First-principles data

At the DFT (PBEsol) level, VSnS4(110) surface in No. 74 (d_slab = 9.8 Å) (remark: doubtful) shows a total magnetic moment per atom of 0.12 Bohr magnetons per atom.
According to r2SCAN meta-GGA, a neutral Mo vacancy in TiNbMo2Al12 in I4/mmm (32-atom cell, from the pure elements) has a formation energy E_f of 1.72 eV.
According to DFT (PBEsol), HgTl2SnI4(010) surface in No. 12 (d_slab = 4.6 Å) has a valence band maximum below the vacuum level of 5.54 eV.
According to r2SCAN+D3(BJ)-ATM, InSbS3 in No. 12 has a formation enthalpy of -0.52 eV atom⁻¹.
According to HSE06 hybrid DFT, the (001) surface of Ti2VO6 in Pnnm (12.4 Å film) has a computed band gap of 2.46 eV.
According to r2SCAN meta-GGA, ZrF4(001) surface in No. 14 (d_slab = 11.5 Å) has a computed minimum direct energy gap of 5.515 eV.
At the HSE12s level, Ti2MoGa2 in No. 127 shows a computed band gap of 0.00 eV.
At the HSE06 hybrid DFT level, Co6HfTi2Si6 in No. 69 (remark: doubtful: it includes the strain energy of another functional's geometry) shows a formation enthalpy of -0.51 eV atom⁻¹.